Calculated properties

[HSE06] RbYS2 in R-3m: calculated direct gap E_g,dir = 3.989 eV
[HSE06+D3] rhombohedral Bi2Te3 in R-3m, -3.6% uniaxial strain along [1-100]: calculated direct gap E_g,dir = 0.876 eV, strain energy E_s = 7.056 meV per atom, uniaxial stress σ (positive in tension) = -1.876 GPa; vs measured: unstrained Bi2Te3 (R-3m): smallest direct gap 0.18 eV
[r2SCAN] YSc2InN4 in I-4m2, -0.8% biaxial strain in the (001) plane: calculated direct gap E_g,dir = 1.169 eV
[DD-r2SCANH] HgSnF6 in R-3: calculated direct gap E_g,dir = 7.363 eV